When wurtzite MgTe (space group #186) is calculated with mBJ, the computed largest Eg near the Fermi energy is 3.567 eV and the computed occupied-unoccupied gap is 3.567 eV. Measurements on MgTe (P63mc) find a band gap of 3.49 eV (β, wurtzite, direct).
When Cu2CoRu (space group #123) is calculated with r²SCAN, the mean density of states in a window of roughly ±0.4 eV centred on EF is 0.734 states/eV per atom, the electron spin polarization in an energy window around EF is -12.48 % and the highest spin magnetic moment among all atomic sites is 2.030 μ_B.
We ran PBEsol on Al2Cu3Ag2 (space group #156) and found that its mean density of states in a window of roughly ±0.4 eV centred on EF is 0.242 states/eV per atom.
We ran r²SCAN on Ga3InAs2Sb2 (space group #5) and found that its a-axis lattice constant is 13.34 Å, its unit cell dimension b is 6.018 Å and its unit-cell parameter c is 6.021 Å.
When CmCl3 (space group #176) is calculated with HISS, the computed E_gap is 6.06 eV.
When the (100) surface of FeSeO4 (space group Pmn21) (11.9 Å film) is calculated with PBEsol (remark: not the ground state), the workfunction is 5.64 eV.
We ran PBEsol on a neutral Ga-on-Ag antisite in AgGa3Al (space group P63mc) (40-atom cell) (remark: doubtful) and found that its mean density of states in a window of roughly ±0.4 eV centred on EF is 0.333 states/eV per atom.
When a neutral sulfur vacancy (next to 2 Cu) in HfCu2Ba2S5 (space group #12) (30-atom cell) is calculated with PBEsol (remark: doubtful), the total spin magnetic moment of the cell is 0.048 μ_B.
We ran r²SCAN on the (100) surface plane of GaPt2Zr2 (space group #15) (4.4 Å film) and found that its computed E_gap is 0.00 eV.
We ran PBEsol on a neutral Nb-on-Ti antisite (site 1 of 3) in ZrTi3NbN5 (space group R3m) (40-atom cell, from the pure elements) (remark: doubtful: the cells may differ in a second way, such as a distortion that only some of them made, so their differences needn't come from the stated change) and found that its E_f is 1.41 eV.
When Ca4H2F2Br3Cl (space group #42) is calculated with HSE06+D3(BJ), the atomic volume is 18.1 Å³/atom.
We ran PBEsol on the (001) surface plane of Cu3ZrHf (space group #63) (8.4 Å film) and found that its workfunction is 4.14 eV.
When a neutral mercury-on-zinc antisite (site 4 of 4) in Zn2HgSeTe2 (space group #156) (36-atom cell) is calculated with r²SCANh, the computed largest Eg near the Fermi energy is 0.433 eV and the computed occupied-unoccupied gap is 0.433 eV.
When a neutral tantalum vacancy in Zn4Pd5Ta (space group #123) (40-atom cell) is calculated with HISS, the mean density of states in a window of roughly ±0.4 eV centred on EF is 0.257 states/eV per atom.
We ran SOGGA on the (100) surface of LaNiRuGe2 (space group I-4m2) (10.2 Å film) (remark: doubtful: it includes the strain energy of another functional's geometry) and found that its E_surf is 1.67 J/m2.
When SnHgAg2Te4 (space group #42) is calculated with WC, the computed E_gap is 0.00 eV.
We ran r²SCAN+rVV10+SOC on Pb substituting for Ca (12-fold site) in Ca2AsH (space group Cmcm) (1 in 16) (remark: doubtful: it includes the strain energy of another functional's geometry) and found that its substitution energy is 3.02 eV.
We ran r²SCAN on ZnNiCoTi (space group #216) and found that its atomic volume is 12.1 Å³/atom.
We ran HSEsol on ZnGeO3 (space group Pnma) and found that its computed largest Eg near the Fermi energy is 4.231 eV and its computed occupied-unoccupied gap is 4.231 eV.
We ran HSE06 on the (100) surface plane of PdPtZr6 (space group #139) (4.7 Å film) and found that its computed E_gap is 0.00 eV.
We ran HSE06 on the (11-20) surface plane of Hg2NaRbBr6 (space group #148) (10.7 Å film) and found that its E_vac − E_CBM is 3.67 eV.
When RhCo3Ni2 (space group P3m1) is calculated with r²SCAN, the atomic volume is 11.3 Å³/atom.
We ran PBEsol on ZrHf4C2N3 (space group #12) and found that its computed E_gap is 0.00 eV.
We ran PBEsol on Ag2Sc2Sr2Te3Se3 (space group #38) and found that its electron band mass is 0.66 m0.
When CdGePAs (space group #9) is calculated with SevenNet-l3i5 (machine-learned potential), the atomic volume is 24.7 Å³/atom.
When Cd substituting for In (site 2 of 4) in In4Au3SnBi (space group P3m1) (1 in 16) is calculated with r²SCAN, the mean density of states in a window of roughly ±0.4 eV centred on EF is 0.346 states/eV per atom.
We ran r²SCAN on the (101) surface plane of Cu2PSe4 (space group #121) (9.7 Å film) and found that its E_surf is 0.26 J/m2.
When Zn4CuAu2 (space group #166) is calculated with PET-OMat-S (machine-learned potential) (remark: without LO-TO splitting), the highest phonon wavenumber at q = 0 (without LO–TO splitting) is 172 cm^-1.
We ran WC on AlBN2 (space group #156) and found that its atomic volume is 8.3 Å³/atom.
When a selenium dopant on a sulfur site (site 2 of 2) in Al2S2ClBr (space group #8) (1 in 12) is calculated with HSE06+D3(BJ), the computed largest Eg near the Fermi energy is 4.449 eV and the computed occupied-unoccupied gap is 4.449 eV.
We ran HISS on the (100) surface plane of CdCsAs (space group #129) (6.9 Å film) (remark: doubtful: it includes the strain energy of another functional's geometry) and found that its E_surf is 0.38 J/m2.
When Bi3SbGe2O10 (space group #1) is calculated with MACE-MPA-0+D3(BJ) (machine-learned potential), the atomic volume is 14.6 Å³/atom.